Simulation summary

Formula, Symmetry, Case, Functional, Remark, Surface formation energy [J/m2]
LiNiMnRuO6, R3, (10-14) surface, r²SCAN+U, may be polar, 1.2
rhombohedral Ca4RuO6, "R-3c, No. 167", (21-31) facet, r2SCAN meta-GGA, -, 1.3
CaC2-III, C2/m, (111) surface, r2SCAN meta-GGA, -, 0.5
tetragonal Ni3Pd4, "I4/mmm, No. 139", (107) facet, r2SCAN meta-GGA, -, 1.5
trigonal NaCuMnSe2, "P3m1, No. 156", (01-12) facet, r2SCAN meta-GGA, -, 0.4
tetragonal NiPd2Cu, "P4/mmm, No. 123", (211) facet, DFT (PBEsol), -, 2.0
hexagonal Fe3GaRh2O9, "P6_3/mcm, No. 193", (10-10) facet, r²SCAN+U, -, 1.5
Rh7IrAl8, P4/mmm, (114) surface, r2SCAN meta-GGA, -, 2.0
Ti3MoFe8, R3m, (02-21) surface, r2SCAN meta-GGA, -, 2.7
orthorhombic MnPdGe, "Pnma, No. 62", (012) facet, r2SCAN meta-GGA, -, 1.2
tetragonal Sr4Ca4Ti3Ge5O24, "I4_1/a, No. 88", (101) facet, r2SCAN meta-GGA, may be polar, 1.3
tetragonal CaAg2F8, "P4/mcc, No. 124", (211) facet, r2SCAN meta-GGA, may be polar, 0.4